Simulation summary

PBEsol predicts that InAu2Bi (P-6m2) has a formation energy of -0.14 eV/atom.